Calculated properties

According to PET-OMat-S (machine-learned potential), MoCoAgCu (space group F-43m) has a G_Hill of 34.68 GPa, an aggregate Young's modulus Y (VRH) of 97.39 GPa, a C11 of 244.6 GPa, a C12 of 101.2 GPa, a C13 of 162.1 GPa and a C33 of 184.1 GPa. According to LDA, body-centered cubic Nb (P = 8 GPa) has a bulk modulus B0 of 219 GPa. As measured, Nb (bcc, Im-3m) at ambient pressure has a bulk modulus of 171.8 GPa (298 K, derived from single-crystal elastic constants).